Calculated properties

Formula  System  Theory  Remark  Arrhenius activation energy Ea,des for desorption of the intact molecule, T = 400 °C [eV]  Decadic logarithm of the molecular desorption rate constant in s⁻¹ at 250 °C  Decadic logarithm of the molecular desorption rate constant in s⁻¹ at 400 °C  Decadic logarithm of the molecular desorption rate constant in s⁻¹ at 550 °C
amorphous SiO₂ with 4.1 OH/nm²  MoO2Cl2 adsorbed on a full inhibitor layer of 1,2,4-triazole (bound by triazole + OH* → C2H2N3* + H2O; 3.4 per nm²), less one molecule per cell,, 1.45 nm² cell  transition-state theory on optB88-vdW//r2SCAN+rVV10  not checked against measurements; one patch of a glass that a learned potential made; the slab has a lower form; with estimated vibrations  1.07  7.2  9.5  10.9